First-principles data

- p(2×1)-O/Mo(110) (0.5 ML, threefold hollow), surface Mo atom (bonded to O and 10 Mo, and to F of the adsorbate; 1.1 Å below the adsorbate-free surface's top heavy atom; one of 3 alike) beside intact adsorbed MoF6, coverage 0.89 per nm²: RPBE ΔSCF on r2SCAN+rVV10 geometries (remark: its lab check passed, but had no case like this; partly dissociated, with a bond stretched by over 18%; at best metastable, as a reacted form is lower; a bond of the surface opens) Fermi-referenced Mo 3d5/2 XPS binding energy calibrated to a single measured peak 228.11 eV, ΔE_B(Mo 3d5/2) relative to the substrate line 0.21 eV
- pristine copper (111) substrate, Mo atom (bonded to O and 4 Cl, and to Cu of the surface) of intact adsorbed MoOCl4, coverage 1.14 per nm²: RPBE ΔSCF on r2SCAN+rVV10 geometries (remark: its lab check passed, but had no case like this; its calibration, in a metal, may not carry over; at best metastable, as a reacted form is lower; less sure for a transition metal in a compound) Fermi-referenced Mo 3d5/2 XPS binding energy calibrated to a single measured peak 229.38 eV
- Mo(110)/m-HfO₂(010)/Mo(110) stack with 5.6 extra O atoms per nm², Mo atom (bonded to 10 Mo at 2.58 to 3.21 Å and 2 Hf at 3.18 to 3.65 Å; 2.0 Å from the defect's centre; in the electrode's outer plane) at an O vacancy (1.9 Å into the monoclinic HfO2(010) from the electrode's outer plane) in a stack: PBEsol ΔSCF on r2SCAN geometries (remark: atoms' shifts narrowly missed their lab check; one small model of the interface) XPS binding energy of Mo 3d5/2 with respect to the Fermi level, calibrated to a single experimental line 227.80 eV, ΔBE of Mo 3d (reference: mean line inside the electrode, defect absent) -0.38 eV, initial-state contribution to the Mo 3d core-level shift relative to the mean line position inside the electrode without the defect -0.29 eV, Mo 3d final-state shift vs. the mean peak position in the electrode interior in the absence of the defect -0.09 eV
- sandwich of non-crystalline Al₂O₃ between molybdenum (110) slabs enriched in oxygen by 6.2 atoms per nm², Mo atom (bonded to 14 Mo at 2.68 to 3.24 Å; 4.4 Å into the electrode from the electrode's outer plane) in a stack: r2SCAN ΔSCF (remark: atoms' shifts narrowly missed their lab check; one small model of the interface; the stack has a lower, rebuilt form) XPS binding energy of Mo 3d5/2 with respect to the Fermi level, calibrated to a single experimental line 228.07 eV, shift in Mo 3d binding energy from its average over the electrode's interior molybdenum atoms 0.00 eV
- O-precovered Ru(0001) (0.25 ML, hcp sites, 2×2), Mo atom (in ClMoO2; bonded to 2 O and Cl, and to O of the surface) of the adsorbed product of the step MoO2Cl2 → MoO2Cl* + Cl*, coverage 0.99 per nm²: RPBE ΔSCF on r2SCAN+rVV10 geometries (remark: its lab check passed, but had no case like this; its calibration, in a metal, may not carry over; the product may have lower forms; less sure for a transition metal in a compound) Fermi-referenced Mo 3d5/2 XPS binding energy calibrated to a single measured peak 229.80 eV
- O-terminated TiN(111) (1 ML of O on the sites of the next N layer, with H on one third of the O atoms), Mo atom (bonded to 6 F, and to Ti of the surface) of intact adsorbed MoF6, coverage 1.08 per nm²: PBEsol ΔSCF on r2SCAN+rVV10 geometries (remark: its lab check passed, but had no case like this; an idealized termination; may be in another magnetic state; its calibration, in a metal, may not carry over; a bond of the surface opens; less sure for a transition metal in a compound) Fermi-referenced Mo 3d5/2 XPS binding energy calibrated to a single measured peak 229.60 eV
- clean Si(100)-p(2×2) surface with asymmetric dimers, Mo atom (bonded to 6 C) of intact adsorbed Mo(CO)6, coverage 0.85 per nm²: PBEsol ΔSCF on r2SCAN+rVV10 geometries (remark: its lab check passed, but had no case like this; its calibration, in a metal, may not carry over; at best metastable, as a reacted form is lower; less sure for a transition metal in a compound) BE(Mo 3d5/2) relative to E_vac of the surface prior to adsorption (single-line experimental calibration) 233.34 eV
- bare Al(111), Mo atom (in Cl4Mo; bonded to 4 Cl, and to 4 Al of the surface) of the adsorbed product of the step MoCl5 → MoCl4* + Cl*, coverage 0.91 per nm²: PBEsol ΔSCF on r2SCAN+rVV10 geometries (remark: its lab check passed, but had no case like this; its calibration, in a metal, may not carry over; the product may have lower forms; about the mean of a spin-split line; less sure for a transition metal in a compound) Fermi-referenced Mo 3d5/2 XPS binding energy calibrated to a single measured peak 227.73 eV
- bare NiSi(010), in the setting Pnma, whose b is the shortest axis, Mo atom (bonded to 6 F) of intact adsorbed MoF6, coverage 0.89 per nm²: RPBE ΔSCF on r2SCAN+rVV10 geometries (remark: its lab check passed, but had no case like this; the thin slab distorts; the surface is metastable, as it has a lower form; partly dissociated, with a bond stretched by over 18%; its calibration, in a metal, may not carry over; at best metastable, as a reacted form is lower; about the mean of a spin-split line; less sure for a transition metal in a compound) Fermi-referenced Mo 3d5/2 XPS binding energy calibrated to a single measured peak 229.68 eV